| Crystal | Symmetry | Method | Mixing enthalpy with respect to R-3m Cr₂AlC and R-3m Cr₂GaC [meV/atom] | Polycrystalline Poisson's ratio ν (Hill average) | Isotropic aggregate VP [km s⁻¹] | Polycrystalline transverse sound velocity [km s⁻¹] | Elastic Debye temperature θD [K] |
|---|---|---|---|---|---|---|---|
| Cr₆AlGa₂C₃ | C2/m | DFT-PBEsol | 0.342 | 0.311 | 6.737 | 3.526 | 528.9 |